DFT results

At the GGA-PBE level, tetragonal BAlP2 (space group #115) shows a B_0 of 110 GPa. According to GGA-PBE, trigonal Mo4Cr2CN5 (space group #156) has a calculated band gap of 0.00 eV. According to PET-MAD-S 1.6 (machine-learned potential), Ru2Sn3 (space group P-4c2) has a formation energy of -0.15 eV per atom. At the GGA-PBE level, tetragonal GeSi3O8 (space group #81) (+2.4% biaxial strain in the (001) plane, other dimensions held) shows a calculated band gap of 5.49 eV. At the PET-MAD-S 1.6 (machine-learned potential) level, elpasolite Rb2NaAlF6 shows a mean atomic volume of 14.1 Å³/atom. According to PBE+D3(BJ), Se (space group P3121) (+0.75% biaxial strain in the (0001) plane) has a m_e* of 0.10 m_0. At the r²SCAN level, tetragonal Pb2HfZrO6 (space group #123) shows a mean atomic volume of 14.3 Å³/atom. At the HSE level, orthorhombic AsBiO4 (space group #63) shows a calculated direct band gap of 3.326 eV. According to GGA-PBE, HfMoN2F2 (space group P-4m2) (on the lattice of HfZrN2F2) has a total magnetic moment per atom of 0.33 μB per atom. According to LAK, hexagonal Nb2CS (space group #194) (on the lattice of Zr2CS) has a calculated band gap of 0.00 eV. Measurements on unstrained Nb2CS (P63/mmc) find a band gap of 0 eV (a metal, no gap). According to PET-OMat-S (machine-learned potential), orthorhombic BaTeSe (space group #69) (+1% biaxial strain in the (010) plane) has an energy difference ΔE with respect to the unstrained lattice of 1.703 meV atom⁻¹ and an average in-plane normal stress (+ tensile, − compressive) of 0.741 GPa. At the GFN1-xTB (tight binding) level, Chevrel phase Mo6InS8 (-1.5% biaxial strain in the (0001) plane) shows a calculated band gap of 0.00 eV. According to PET-MAD-S 1.6 (machine-learned potential), Ga3AlP2Sb2 (space group P3m1) has a formation energy of -0.34 eV per atom. At the r²SCAN level, monoclinic HfIr2NiSi4 (space group #6) shows a formation energy of -0.54 eV per atom. According to PET-OMat-S (machine-learned potential), tetragonal BaCr2As2 (space group #139) (remark: not the ground state) has a mean atomic volume of 22.1 Å³/atom. According to GGA-PBEsol, rhombohedral Zn7S4Se3 (space group #160) (R3m order with 14% unlike pairs) has a mean atomic volume of 20.6 Å³/atom.